First-principles data

According to r2SCAN, BaCaZn [I4mm] has a cell volume per atom of 36.2 Å³/atom.